Relaxed structures from a DFT study of these cases:
- a Si vacancy with added H near the interface of amorphous SiO2 on amorphous InGaZnO4
- a Si vacancy near the interface of amorphous SiO2 on amorphous InGaZnO4

They can include metastable forms and reference structures, such as a clean host or a free molecule. Learned potentials proposed many of the starting structures, and made any amorphous part.

A periodic cell (Ga20HIn20O150Si34Zn20, charge +1), relaxed in r2SCAN:
245
Lattice="11 0 0 0 11 0 0 0 26.3236" pbc="T T T"
O 4.742 10.328 0.038
Si 9.297 10.108 0.074
O 7.603 9.994 0.154
O 9.747 0.578 0.409
O 6.716 1.926 0.414
Zn 0.442 5.824 0.538
O 1.54 7.518 0.494
Zn 8.838 2.178 0.587
O 4.624 3.772 0.55
Ga 6.272 0.188 0.718
O 2.145 2.549 0.701
O 2.097 10.46 0.81
In 5.38 5.825 0.879
O 9.536 6.07 0.947
O 6.606 7.504 1.126
O 9.989 9.069 1.142
In 8.603 7.602 1.858
Ga 0.923 8.763 1.877
Zn 3.009 3.909 1.956
O 9.056 3.312 2.124
In 1.931 1.051 2.179
O 1.088 4.793 2.153
O 6.064 10.817 2.484
O 4.311 5.451 2.66
Zn 4.643 9.408 2.694
Ga 10.706 3.672 2.802
O 2.73 8.492 2.818
O 6.003 2.896 3.144
O 10.977 7.53 3.066
O 0.735 10.264 3.161
O 0.455 2.065 3.261
O 3.537 10.965 3.33
O 3.159 2.55 3.411
Zn 7.867 2.58 3.419
O 8.154 8.572 3.635
Zn 3.692 7.031 3.734
Ga 5.575 4.568 3.765
Zn 0.848 5.969 3.845
Zn 7.475 10.348 3.802
O 7.032 5.695 3.887
In 5.069 1.249 4.011
O 8.565 0.926 4.148
Ga 2.279 9.873 4.135
O 5.146 8.275 4.27
O 10.365 4.628 4.415
In 10.648 0.658 4.587
In 9.973 8.255 4.748
Zn 6.865 7.466 4.85
O 2.428 6.215 4.951
Ga 2.561 2.221 5.145
In 8.416 4.985 5.342
O 6.27 10.945 5.271
O 1.721 0.578 5.406
O 4.8 4.624 5.428
O 7.328 3.201 5.548
O 2.651 9.09 5.718
O 10.084 10.013 5.748
O 8.65 6.988 5.841
O 4.241 1.856 5.918
Zn 5.114 9.406 5.949
O 1.835 3.63 6.092
O 0.241 7.203 6.112
O 10.166 1.929 6.219
Zn 10.894 3.725 6.168
In 7.972 1.25 6.282
Ga 3.157 4.972 6.253
Ga 1.988 7.566 6.496
Ga 5.661 3.556 6.74
O 6.248 8.007 6.919
O 9.533 4.813 7.245
In 2.092 10.561 7.28
O 3.202 6.466 7.407
Ga 10.008 6.71 7.43
O 6.196 1.9 7.577
O 4.306 10.183 7.568
Ga 4.597 1.004 7.714
O 6.62 4.943 7.657
Zn 9.929 9.974 7.676
O 3.967 3.97 7.776
O 7.93 10.69 7.834
Zn 5.348 6.548 8.005
Ga 7.478 8.84 8.01
Zn 10.555 1.774 8.218
O 1.704 8.679 8.221
O 8.661 2.224 8.321
O 9.224 8.21 8.257
O 0.347 0.025 8.408
O 2.847 1.304 8.353
Ga 8.035 4.001 8.514
Ga 2.588 3.099 8.606
O 0.416 6.236 8.697
O 0.746 3.297 8.829
Ga 7.143 1.228 9.215
In 2.313 7.017 9.405
O 4.467 7.595 9.473
Ga 10.849 4.751 9.564
O 5.205 0.671 9.675
In 4.831 9.6 9.744
O 9.002 4.962 9.83
O 6.881 8.885 9.763
O 6.951 3.122 9.879
Zn 0.961 9.638 9.927
O 3.411 3.117 10.371
Zn 5.284 3.833 10.53
O 6.157 5.721 10.686
O 7.799 0.537 10.82
O 3.301 5.809 10.793
O 2.912 10.143 10.771
O 10.381 10.223 10.873
In 3.305 1.14 11.03
Ga 7.936 5.892 11.022
In 8.423 9.493 11.037
O 1.331 8.016 11.122
O 0.539 4.981 11.283
Ga 4.784 6.798 11.276
O 9.912 2.379 11.382
Zn 2.401 4.322 11.518
In 7.885 2.46 11.738
O 8.861 7.301 11.697
Ga 10.696 0.754 11.856
O 1.397 1.492 12.025
O 4.774 8.549 12.04
O 5.833 2.644 12.134
In 0.149 6.852 12.405
Zn 10.808 3.664 12.503
O 7.839 4.638 12.525
In 2.658 8.89 12.667
H 8.694 4.857 12.975
O 7.504 9.428 12.977
O 3.785 1.492 13.141
O 4.696 5.795 13.198
O 2.494 4.204 13.446
O 2.215 6.856 13.437
O 9.928 10.917 13.415
Si 5.327 1.919 13.502
Ga 5.655 9.451 13.507
O 10.221 5.289 13.597
O 6.009 0.422 13.69
Zn 8.319 7.738 13.739
Zn 7.958 0.144 13.845
O 10.252 8.214 13.764
O 1.291 9.939 13.813
O 8.36 2.044 13.9
Si 3.183 5.63 13.904
In 2.008 2.111 14.03
O 10.966 2.616 14.114
In 6.352 4.895 14.229
Si 10.756 9.708 14.184
O 3.983 9.471 14.409
O 5.565 3.046 14.649
O 6.461 8.04 14.611
O 8.11 6.035 14.84
Si 9.576 2.415 14.919
Si 9.552 5.307 15.099
O 5.756 7.083 15.388
O 3.461 5.601 15.494
O 9.143 3.825 15.585
O 10.23 9.834 15.735
O 2.204 2.221 16.011
Si 3.925 9.825 16.006
O 9.841 1.391 16.125
O 10.597 5.909 16.159
O 5.304 10.62 16.29
O 2.644 10.687 16.443
O 7.839 10.832 16.434
Si 9.465 10.916 16.653
O 6.259 7.202 16.755
Si 3.374 5.102 17.029
O 3.953 8.522 16.952
O 4.333 3.816 17.149
Si 6.451 0.24 17.221
Si 2.411 1.138 17.16
O 6.214 1.839 17.345
O 1.809 4.919 17.415
Si 0.331 5.588 17.57
Si 4.935 7.536 17.752
Si 4.902 2.567 17.994
O 4.077 6.199 18.008
O 3.717 1.471 18.082
O 1.156 1.052 18.164
O 0.495 7.046 18.249
O 9.87 10.749 18.194
O 10.4 4.613 18.468
O 6.451 10.61 18.708
Si 10.84 0.759 19.031
O 5.664 8.133 19.076
O 9.967 2.103 19.262
O 5.355 3.102 19.452
O 2.548 8.155 19.556
Si 10.232 3.62 19.737
Si 1.108 7.418 19.684
Si 5.816 9.611 19.805
O 4.295 9.979 20.23
O 0.254 0.082 20.427
O 3.072 4 20.378
O 1.328 6.057 20.512
O 0.129 8.435 20.47
O 0.586 3.567 20.608
Si 4.652 3.87 20.677
O 9.028 4.14 20.704
O 5.193 5.391 20.835
Si 3.286 8.866 20.82
Si 1.73 4.594 21.04
O 6.652 9.697 21.179
Si 0.571 9.767 21.299
O 4.041 7.709 21.683
O 2.147 9.626 21.673
O 4.897 3.047 22.042
Si 4.977 6.44 22.048
Si 8.767 3.965 22.292
O 6.457 6.957 22.392
O 7.485 3.028 22.542
O 1.892 4.732 22.636
O 6.015 0.815 22.749
O 10.783 9.851 22.683
Si 6.691 10.34 22.697
O 8.88 8.032 22.822
Si 6.05 2.407 22.975
O 10.123 3.423 22.981
O 8.273 10.59 23.005
O 8.493 5.404 23.055
Si 7.819 6.893 23.218
O 4.325 5.611 23.304
Si 9.389 9.487 23.368
O 6.035 9.368 23.787
Si 2.874 5.092 23.858
O 5.721 2.806 24.515
Si 10.547 3.444 24.554
O 2.309 6.386 24.677
O 0.722 2.362 24.792
O 2.937 3.735 24.757
O 7.541 6.96 24.823
O 9.649 9.462 24.953
O 2.975 0.951 25.115
O 10.888 4.938 25.141
O 2.811 9.121 25.055
O 9.113 3.18 25.304
Si 2.228 2.4 25.407
In 8.685 5.28 25.603
In 6.151 8.49 25.61
Si 2.726 7.603 25.67
Si 3.138 10.504 25.882
Si 5.921 3.216 26.068
O 4.281 7.294 26.132
O 6.838 4.571 26.237

A periodic cell (Ga20HIn20O150Si34Zn20, charge +1), relaxed in r2SCAN:
245
Lattice="11 0 0 0 11 0 0 0 26.3236" pbc="T T T"
O 4.727 10.329 0.033
Si 9.281 10.112 0.086
O 7.589 10.002 0.163
O 9.737 0.584 0.405
O 6.702 1.929 0.386
O 4.616 3.779 0.544
Zn 0.44 5.821 0.539
O 1.533 7.514 0.487
Zn 8.824 2.183 0.57
Ga 6.252 0.196 0.711
O 2.131 2.543 0.695
O 2.083 10.457 0.801
In 5.372 5.828 0.888
O 9.537 6.065 0.955
O 6.612 7.497 1.116
O 9.977 9.073 1.149
In 8.606 7.596 1.868
Ga 0.914 8.758 1.877
Zn 2.996 3.906 1.953
O 9.042 3.309 2.111
O 1.078 4.787 2.149
In 1.915 1.046 2.174
O 6.046 10.822 2.476
O 4.296 5.449 2.658
Zn 4.625 9.41 2.688
Ga 10.69 3.67 2.796
O 2.711 8.489 2.814
O 5.989 2.894 3.129
O 10.961 7.524 3.062
O 0.721 10.263 3.153
O 0.441 2.063 3.255
O 3.52 10.961 3.324
O 3.145 2.542 3.401
Zn 7.855 2.582 3.415
O 8.142 8.57 3.634
Zn 3.673 7.029 3.733
Ga 5.562 4.562 3.761
Zn 7.459 10.346 3.789
O 7.017 5.693 3.882
Zn 0.831 5.962 3.85
In 5.054 1.248 4.001
O 8.552 0.92 4.136
Ga 2.261 9.873 4.134
O 5.13 8.271 4.254
O 10.345 4.623 4.407
In 10.633 0.655 4.579
In 9.961 8.249 4.75
Zn 6.85 7.464 4.843
O 2.414 6.207 4.947
Ga 2.543 2.213 5.135
In 8.398 4.985 5.344
O 6.254 10.938 5.256
O 1.705 0.569 5.4
O 4.781 4.609 5.421
O 7.316 3.194 5.528
O 2.635 9.082 5.711
O 10.086 10.007 5.742
O 8.637 6.989 5.84
O 4.221 1.846 5.906
Zn 5.096 9.401 5.934
O 1.815 3.626 6.071
O 0.232 7.194 6.108
O 10.152 1.918 6.217
Zn 10.877 3.717 6.165
Ga 3.14 4.96 6.249
In 7.96 1.246 6.269
Ga 1.978 7.558 6.498
Ga 5.641 3.541 6.731
O 6.237 7.999 6.893
O 9.521 4.809 7.23
In 2.073 10.549 7.277
O 3.202 6.457 7.397
Ga 10.005 6.7 7.432
O 6.18 1.879 7.545
O 6.604 4.935 7.632
O 4.292 10.166 7.556
Ga 4.579 0.988 7.699
Zn 9.917 9.971 7.665
O 3.948 3.951 7.771
O 7.921 10.677 7.811
Zn 5.343 6.537 7.982
Ga 7.472 8.824 7.983
Zn 10.534 1.764 8.22
O 1.704 8.664 8.218
O 2.832 1.288 8.34
O 8.638 2.216 8.316
O 9.222 8.206 8.253
O 0.331 0.011 8.421
Ga 8.007 3.995 8.51
Ga 2.574 3.081 8.615
O 0.423 6.22 8.686
O 0.732 3.283 8.816
Ga 7.116 1.209 9.19
In 2.326 6.997 9.402
O 4.482 7.565 9.468
Ga 10.841 4.739 9.555
O 5.192 0.654 9.654
O 6.875 8.882 9.73
In 4.826 9.579 9.732
O 6.882 3.104 9.834
O 8.999 4.928 9.807
Zn 0.955 9.629 9.927
O 3.372 3.104 10.38
Zn 5.238 3.858 10.514
O 7.78 0.521 10.801
O 6.196 5.692 10.752
O 3.321 5.764 10.778
O 2.921 10.125 10.762
O 10.384 10.2 10.917
In 3.305 1.124 11.027
In 8.428 9.459 10.986
Ga 7.997 5.743 11.15
O 1.345 8.011 11.101
O 0.478 4.973 11.293
Ga 4.806 6.771 11.275
O 9.881 2.345 11.386
Zn 2.325 4.323 11.517
In 7.838 2.463 11.675
O 8.896 7.24 11.709
Ga 10.708 0.76 11.858
O 1.41 1.454 12.016
O 4.79 8.531 12.026
O 5.78 2.633 12.133
In 0.152 6.878 12.384
Zn 10.443 3.803 12.499
O 7.992 4.45 12.5
In 2.678 8.891 12.66
O 7.527 9.413 12.915
O 3.762 1.419 13.161
O 4.752 5.791 13.201
O 2.566 4.208 13.434
O 2.271 6.862 13.384
Si 5.298 1.864 13.493
Ga 5.681 9.417 13.485
O 9.949 10.97 13.47
O 6.021 0.384 13.635
Zn 7.962 0.149 13.732
O 10.476 5.345 13.736
Zn 8.307 7.701 13.686
O 10.23 8.225 13.768
O 1.287 9.903 13.813
In 6.453 4.697 13.938
Si 3.232 5.644 13.887
O 8.32 2.066 14.009
In 1.997 2.179 13.98
O 10.934 2.643 14.053
Si 10.754 9.707 14.195
O 4.013 9.453 14.405
O 5.55 2.98 14.645
O 6.53 8.079 14.629
O 8.117 5.941 14.79
Si 9.63 2.299 14.894
Si 9.606 5.413 15.068
O 5.821 7.135 15.409
O 3.429 5.669 15.488
O 9.317 3.811 15.726
O 10.235 9.831 15.752
O 2.107 2.237 15.984
Si 3.95 9.852 15.988
O 9.888 1.388 16.181
O 10.498 5.995 16.264
O 5.318 10.676 16.263
O 2.658 10.716 16.392
O 7.854 10.862 16.5
H 9.483 3.776 16.694
Si 9.475 10.892 16.689
O 6.315 7.291 16.778
Si 3.381 5.171 17.014
O 3.983 8.584 16.983
Si 2.398 1.156 17.116
O 4.293 3.852 17.125
Si 6.444 0.281 17.229
O 6.221 1.887 17.341
O 1.806 5.021 17.43
Si 0.318 5.633 17.612
Si 4.979 7.583 17.75
O 3.711 1.504 18.024
Si 4.887 2.609 17.959
O 4.116 6.243 17.992
O 1.175 1.037 18.163
O 9.905 10.713 18.223
O 10.382 4.517 18.376
O 0.394 7.049 18.366
O 6.398 10.661 18.721
Si 10.874 0.735 19.043
O 5.676 8.163 19.102
O 9.975 2.074 19.256
O 5.334 3.14 19.422
O 2.501 8.156 19.6
Si 10.244 3.589 19.727
Si 1.061 7.436 19.773
Si 5.796 9.644 19.818
O 4.268 9.986 20.246
O 3.078 4.071 20.372
O 0.294 0.101 20.454
O 0.61 3.569 20.567
O 1.274 6.072 20.592
O 0.099 8.464 20.558
Si 4.657 3.902 20.662
O 9.046 4.14 20.673
O 5.229 5.408 20.837
Si 3.273 8.869 20.846
Si 1.727 4.604 21.06
O 6.638 9.738 21.188
Si 0.579 9.799 21.359
O 4.034 7.707 21.692
O 2.151 9.629 21.726
O 4.891 3.055 22.014
Si 4.984 6.448 22.053
Si 8.767 3.985 22.268
O 6.451 6.988 22.41
O 7.477 3.057 22.509
O 1.885 4.69 22.656
O 10.781 9.917 22.732
Si 6.684 10.367 22.711
O 6.009 0.842 22.762
O 8.881 8.066 22.811
Si 6.045 2.436 22.962
O 10.12 3.437 22.96
O 8.504 5.434 23.001
O 8.265 10.618 23.017
Si 7.831 6.914 23.207
O 4.321 5.6 23.291
Si 9.379 9.515 23.384
O 6.032 9.39 23.799
Si 2.876 5.081 23.864
O 5.72 2.854 24.494
Si 10.539 3.455 24.538
O 2.312 6.38 24.672
O 0.714 2.374 24.776
O 2.941 3.728 24.765
O 7.563 6.964 24.814
O 2.802 9.117 25.047
O 9.623 9.456 24.967
O 2.959 0.946 25.105
O 10.876 4.947 25.131
O 9.101 3.187 25.282
Si 2.217 2.396 25.403
In 8.68 5.285 25.613
In 6.155 8.491 25.611
Si 2.723 7.6 25.667
Si 3.125 10.5 25.876
Si 5.913 3.23 26.059
O 4.279 7.295 26.129
O 6.834 4.58 26.243

A periodic cell (Ga20HIn20O150Si34Zn20, charge -1), relaxed in r2SCAN:
245
Lattice="11 0 0 0 11 0 0 0 26.3236" pbc="T T T"
Si 9.338 10.07 0.07
O 7.648 9.963 0.16
O 9.79 0.546 0.372
O 6.757 1.885 0.435
O 1.581 7.491 0.521
Zn 8.877 2.132 0.644
O 4.674 3.748 0.569
Zn 0.492 5.781 0.577
Ga 6.309 0.146 0.746
O 2.205 2.536 0.723
O 2.218 10.481 0.83
In 5.428 5.785 0.947
O 9.591 6.034 0.971
O 6.699 7.433 1.103
O 10.031 9.029 1.13
In 8.676 7.562 1.903
Ga 0.928 8.697 1.946
Zn 2.987 3.902 2.025
In 1.936 1.033 2.21
O 9.009 3.294 2.15
O 1.064 4.753 2.191
O 6.051 10.742 2.493
O 4.298 5.412 2.685
Ga 10.662 3.643 2.843
Zn 4.631 9.367 2.801
O 2.719 8.46 2.86
O 5.943 2.838 3.143
O 10.921 7.496 3.103
O 0.735 10.241 3.138
O 0.378 2.001 3.209
O 3.094 2.519 3.442
O 3.54 10.931 3.389
Zn 7.829 2.583 3.481
O 8.13 8.538 3.634
Ga 5.538 4.499 3.822
Zn 3.649 6.982 3.795
Zn 7.468 10.311 3.838
O 7.001 5.612 3.914
Zn 0.763 5.921 3.936
In 5.075 1.195 4.075
O 8.532 0.895 4.161
Ga 2.241 9.873 4.176
O 5.123 8.203 4.345
O 10.319 4.568 4.453
In 10.611 0.653 4.617
In 9.9 8.215 4.814
Zn 6.834 7.391 4.873
O 2.382 6.143 4.952
Ga 2.557 2.187 5.198
O 6.258 10.863 5.303
O 1.689 0.549 5.396
O 7.274 3.137 5.507
O 4.748 4.585 5.476
In 8.357 4.925 5.459
O 2.547 9.029 5.728
O 8.546 6.954 5.838
O 10.088 9.989 5.765
O 4.241 1.847 5.929
O 0.151 7.101 6.11
Zn 5.128 9.309 6.059
O 1.809 3.575 6.154
In 7.931 1.236 6.336
O 10.098 1.909 6.253
Zn 10.868 3.71 6.273
Ga 3.112 4.949 6.318
Ga 1.869 7.535 6.531
Ga 5.568 3.478 6.788
O 6.239 7.94 7.069
O 9.532 4.806 7.261
In 2.052 10.515 7.301
O 2.962 6.389 7.447
Ga 9.968 6.659 7.511
O 6.161 1.844 7.575
O 4.232 10.124 7.566
O 6.613 4.817 7.693
Zn 9.921 9.955 7.713
Ga 4.579 0.921 7.804
O 3.928 3.923 7.863
O 7.904 10.67 7.882
Ga 7.461 8.832 8.117
O 9.207 8.205 8.223
O 1.571 8.655 8.22
O 2.799 1.276 8.264
Zn 10.464 1.761 8.285
O 0.314 0.041 8.415
O 8.578 2.203 8.403
Zn 5.637 6.477 8.377
Ga 2.467 3.041 8.602
O 0.624 3.308 8.818
Ga 7.858 3.901 8.774
O 0.301 6.222 8.804
Ga 7.109 1.106 9.282
In 2.242 6.964 9.396
O 4.358 7.566 9.47
O 5.217 0.566 9.645
Ga 10.676 4.727 9.638
O 8.838 5.005 9.88
O 6.864 8.836 9.865
In 4.816 9.531 9.907
O 6.724 2.941 9.985
Zn 0.888 9.61 9.962
O 3.172 3.001 10.371
Zn 5.026 3.879 10.351
O 6.101 5.745 10.46
O 3.223 5.6 10.672
O 2.906 10.15 10.84
O 10.319 10.257 10.842
O 7.77 0.431 10.884
O 1.389 8.019 11.097
In 3.078 1.126 11.205
Ga 4.649 6.642 11.247
In 8.39 9.444 11.216
Ga 7.809 5.895 11.336
O 9.602 2.417 11.406
O 0.318 4.942 11.368
Zn 2.154 4.25 11.527
O 9.017 7.356 11.546
Ga 10.469 0.856 11.793
In 7.546 2.343 11.931
O 1.181 1.577 12.035
O 4.683 8.36 12.019
O 5.327 3.428 12.234
In 0.088 6.924 12.318
O 7.929 4.4 12.521
Zn 10.021 3.939 12.559
In 2.66 8.901 12.722
O 6.085 1.101 13.027
O 6.867 6.745 12.969
O 3.588 1.621 13.245
O 4.376 5.967 13.201
O 9.77 10.98 13.33
Si 5.068 2.308 13.414
O 7.291 9.312 13.414
O 2.29 4.285 13.462
O 1.987 6.958 13.519
Ga 5.728 8.22 13.636
O 10.114 5.623 13.71
Zn 8.498 7.686 13.703
O 10.321 8.391 13.684
O 1.305 10.146 13.687
In 6.18 4.907 13.789
Si 2.933 5.705 13.947
Zn 7.549 0.144 13.975
In 1.696 2.269 14.012
O 10.687 2.866 14.141
Si 10.762 9.898 14.067
O 8.178 1.971 14.209
O 4.178 9.205 14.405
O 5.392 3.218 14.711
Si 9.38 2.59 15.061
Si 9.74 5.452 15.254
O 5.81 6.985 15.28
O 3.213 5.633 15.541
O 8.747 6.742 15.532
O 8.915 4.09 15.584
O 10.405 10.109 15.661
Si 4.127 9.857 15.893
O 2.052 2.239 15.996
O 5.479 10.76 16.037
O 0.072 5.501 16.157
H 8.003 6.834 16.166
O 2.821 10.733 16.226
O 9.81 1.641 16.315
O 7.946 10.857 16.434
O 6.468 7.428 16.537
Si 9.563 0.07 16.627
Si 2.476 1.115 17.032
Si 3.524 5.161 17.039
Si 6.536 0.296 17.136
O 4.477 3.879 17.137
O 4.218 8.738 17.058
O 6.336 1.891 17.313
Si 5.215 7.618 17.627
Si 0.562 5.414 17.674
O 2.095 4.907 17.776
O 3.806 1.488 17.908
Si 4.99 2.585 17.92
O 4.366 6.284 17.859
O 1.319 0.872 18.143
O 9.964 10.724 18.153
O 0.478 6.922 18.28
O 10.572 4.462 18.53
O 6.412 10.639 18.611
Si 10.989 0.647 19.009
O 5.948 8.113 19.005
O 10.135 1.985 19.323
O 5.374 3.009 19.442
O 2.569 8.02 19.527
Si 1.118 7.318 19.696
Si 5.907 9.591 19.728
Si 10.368 3.493 19.803
O 4.356 9.835 20.141
O 0.389 10.967 20.41
O 3.158 3.996 20.456
O 0.166 8.351 20.491
O 1.321 5.978 20.564
O 0.694 3.46 20.717
Si 4.734 3.785 20.687
O 9.127 4.019 20.721
Si 3.359 8.732 20.754
O 5.349 5.278 20.85
Si 1.798 4.545 21.106
O 6.716 9.74 21.117
Si 0.669 9.667 21.306
O 4.133 7.586 21.607
O 2.247 9.487 21.655
O 4.972 2.951 22.048
Si 5.085 6.352 22.03
Si 8.841 3.904 22.31
O 6.546 6.913 22.372
O 7.551 2.981 22.572
O 1.95 4.723 22.696
O 10.895 9.783 22.698
Si 6.79 10.295 22.669
O 6.105 0.759 22.81
O 8.971 7.982 22.808
O 8.382 10.544 22.932
Si 6.122 2.353 23.011
O 10.183 3.368 23.026
O 8.572 5.361 23.023
Si 7.904 6.847 23.208
O 4.411 5.561 23.3
Si 9.476 9.439 23.352
O 6.181 9.28 23.746
Si 2.959 5.076 23.894
O 5.779 2.776 24.537
Si 10.61 3.42 24.597
O 2.407 6.374 24.706
O 0.796 2.349 24.818
O 3.017 3.718 24.784
O 7.62 6.91 24.808
O 9.684 9.427 24.942
O 3.048 0.946 25.109
O 2.86 9.103 25.081
O 10.947 4.922 25.158
Si 2.302 2.387 25.437
O 9.184 3.151 25.358
In 8.73 5.244 25.645
In 6.221 8.451 25.615
Si 2.786 7.593 25.718
Si 3.218 10.499 25.885
Si 5.969 3.184 26.098
O 4.339 7.285 26.188
O 6.885 4.539 26.253
O 4.836 10.307 26.276

A periodic cell (Ga20HIn20O150Si34Zn20, charge -1), relaxed in r2SCAN:
245
Lattice="11 0 0 0 11 0 0 0 26.3236" pbc="T T T"
O 4.815 10.306 0.005
Si 9.326 10.068 0.081
O 7.636 9.957 0.175
O 9.775 0.544 0.384
O 6.761 1.883 0.416
O 1.58 7.493 0.528
O 4.676 3.727 0.556
Zn 0.485 5.789 0.596
Zn 8.878 2.138 0.658
O 2.197 2.545 0.74
Ga 6.308 0.153 0.761
O 2.182 10.478 0.843
In 5.421 5.768 0.913
O 9.581 6.035 0.981
O 6.684 7.421 1.12
O 10.024 9.028 1.137
In 8.666 7.56 1.921
Zn 2.99 3.912 2.041
Ga 0.943 8.712 1.951
In 1.952 1.04 2.229
O 9.026 3.298 2.163
O 1.075 4.766 2.205
O 6.081 10.763 2.514
O 4.32 5.414 2.671
Zn 4.665 9.377 2.812
Ga 10.678 3.654 2.86
O 2.739 8.472 2.861
O 5.979 2.85 3.144
O 10.936 7.506 3.102
O 0.401 2.014 3.229
O 0.75 10.241 3.173
O 3.126 2.522 3.446
O 3.564 10.941 3.386
Zn 7.86 2.582 3.508
O 8.144 8.546 3.656
Ga 5.576 4.519 3.805
Zn 3.684 6.993 3.784
O 7.032 5.64 3.936
Zn 7.491 10.323 3.865
Zn 0.782 5.943 3.958
In 5.101 1.21 4.081
O 8.563 0.899 4.189
Ga 2.276 9.874 4.185
O 5.151 8.214 4.35
O 10.331 4.589 4.465
In 10.644 0.662 4.641
In 9.933 8.25 4.811
O 2.417 6.169 4.945
Zn 6.862 7.411 4.923
Ga 2.588 2.207 5.205
O 6.277 10.877 5.323
O 1.725 0.566 5.415
O 7.315 3.13 5.512
O 4.781 4.589 5.452
In 8.367 4.938 5.484
O 2.619 9.057 5.744
O 10.083 10.011 5.794
O 4.269 1.851 5.944
O 8.61 6.963 5.86
O 1.841 3.612 6.123
O 0.2 7.145 6.094
Zn 5.141 9.325 6.067
O 10.147 1.929 6.263
Zn 10.907 3.728 6.261
Ga 3.149 4.982 6.3
In 7.977 1.242 6.371
Ga 1.913 7.57 6.555
Ga 5.611 3.499 6.775
O 6.282 7.965 7.061
O 9.57 4.813 7.286
In 2.103 10.552 7.32
O 3.017 6.418 7.447
Ga 9.998 6.701 7.484
O 6.2 1.874 7.6
O 6.693 4.856 7.613
O 4.279 10.157 7.599
Zn 9.948 9.981 7.75
Ga 4.622 0.958 7.814
O 3.977 3.966 7.815
O 7.924 10.703 7.943
Ga 7.482 8.856 8.139
O 9.229 8.229 8.235
O 1.629 8.687 8.224
O 2.85 1.321 8.32
Zn 10.54 1.797 8.294
O 0.361 0.065 8.418
O 8.648 2.213 8.403
Zn 5.639 6.451 8.358
Ga 2.56 3.106 8.621
Ga 7.961 3.953 8.697
O 0.714 3.346 8.81
O 0.36 6.275 8.75
Ga 7.141 1.162 9.337
In 2.304 7.015 9.42
O 4.442 7.574 9.466
Ga 10.741 4.781 9.578
O 5.223 0.611 9.691
O 6.854 3.016 9.937
O 8.902 5.032 9.878
O 6.891 8.893 9.891
In 4.817 9.546 9.88
Zn 0.91 9.659 9.969
O 3.334 3.081 10.383
O 6.118 5.671 10.4
Zn 5.195 3.826 10.522
O 3.258 5.714 10.728
O 2.898 10.178 10.785
O 10.287 10.303 10.79
O 7.7 0.521 11.021
In 3.205 1.154 11.109
O 1.359 8.068 11.103
O 0.435 4.981 11.279
Ga 7.829 5.956 11.276
Ga 4.776 6.652 11.316
In 8.388 9.506 11.254
O 9.764 2.444 11.356
Zn 2.254 4.297 11.5
O 9.06 7.377 11.58
Ga 10.549 0.835 11.81
In 7.75 2.515 11.893
O 1.277 1.503 11.97
O 4.609 8.424 12.007
O 5.68 2.763 12.209
In 0.133 6.896 12.332
Zn 10.335 3.88 12.514
O 7.895 4.56 12.552
O 6.69 6.965 12.67
In 2.635 8.923 12.701
O 4.483 5.752 13.131
O 3.626 1.65 13.184
O 9.811 10.925 13.331
O 2.304 4.225 13.433
O 7.343 9.369 13.362
O 2.11 6.912 13.454
Si 5.149 2.09 13.574
Zn 8.474 7.72 13.643
Ga 5.703 8.421 13.574
O 10.396 5.432 13.686
O 10.353 8.316 13.737
O 1.305 10.121 13.766
Si 3.021 5.63 13.871
Zn 7.608 0.147 14.042
O 8.229 1.994 14.009
In 1.776 2.167 13.971
In 6.497 5.325 14.011
O 5.835 0.798 14.135
O 10.777 2.659 14.057
Si 10.761 9.834 14.112
O 4.13 9.286 14.399
O 5.365 3.448 14.593
Si 9.443 2.486 14.947
O 8.289 6.308 14.976
Si 9.623 5.403 15.103
O 5.69 7.097 15.151
H 5.018 3.444 15.509
O 9.045 3.942 15.53
O 3.285 5.565 15.474
O 10.316 9.995 15.693
O 2.135 2.212 15.967
Si 3.967 9.726 15.955
O 9.762 1.522 16.213
O 10.737 5.79 16.218
O 2.725 10.69 16.297
O 6.268 7.503 16.449
O 5.343 10.413 16.442
O 7.853 10.829 16.426
Si 9.48 10.99 16.628
O 3.823 8.446 16.947
O 4.36 3.751 17.026
Si 3.428 5.106 16.99
Si 2.399 1.09 17.059
Si 6.47 0.198 17.224
O 6.16 1.799 17.268
O 1.94 4.921 17.609
Si 0.414 5.516 17.633
Si 5.025 7.564 17.56
O 4.339 6.13 17.867
O 3.665 1.462 18.041
Si 4.872 2.518 17.96
O 1.168 0.91 18.091
O 9.848 10.727 18.177
O 0.481 6.981 18.323
O 10.496 4.521 18.528
O 6.531 10.698 18.77
O 5.768 8.174 18.894
Si 10.877 0.673 19.005
O 10.043 2.028 19.305
O 5.328 3.086 19.4
O 2.577 8.035 19.585
Si 1.121 7.342 19.738
Si 5.872 9.586 19.739
Si 10.309 3.535 19.787
O 4.332 9.902 20.16
O 0.317 0 20.4
O 3.116 3.992 20.442
O 0.166 8.375 20.529
O 1.31 5.992 20.591
O 0.65 3.475 20.683
Si 4.699 3.834 20.678
O 9.094 4.056 20.742
O 5.274 5.34 20.841
Si 3.345 8.797 20.794
Si 1.759 4.541 21.106
O 6.658 9.61 21.154
Si 0.636 9.717 21.314
O 4.128 7.667 21.667
O 2.22 9.573 21.661
O 4.982 2.979 22.014
Si 5.048 6.392 22.052
Si 8.828 3.904 22.33
O 6.527 6.898 22.405
O 7.551 2.96 22.581
O 6.07 0.745 22.733
O 1.921 4.69 22.699
O 10.856 9.825 22.703
Si 6.741 10.263 22.667
O 8.959 7.976 22.817
O 8.331 10.525 22.929
Si 6.108 2.335 22.981
O 10.178 3.372 23.034
O 8.551 5.352 23.062
Si 7.891 6.845 23.231
O 4.369 5.571 23.297
Si 9.445 9.443 23.356
O 6.126 9.298 23.784
Si 2.923 5.077 23.896
O 5.752 2.731 24.513
Si 10.607 3.418 24.607
O 2.373 6.385 24.695
O 0.792 2.346 24.828
O 3 3.728 24.797
O 7.619 6.928 24.83
O 9.66 9.435 24.945
O 3.043 0.949 25.137
O 2.853 9.109 25.094
O 10.945 4.919 25.171
O 9.182 3.149 25.366
Si 2.295 2.391 25.455
In 6.21 8.452 25.639
In 8.73 5.245 25.651
Si 2.774 7.591 25.715
Si 3.203 10.499 25.911
Si 5.961 3.167 26.067
O 6.867 4.533 26.194
O 4.329 7.269 26.168
